First-principles data

At the r2SCAN level, tetragonal CaIrSi3 (I4mm) shows an energy of formation of -0.67 eV/atom.

According to r2SCAN, Pd13Ga2 (P-1) has an energy of formation of -0.26 eV/atom.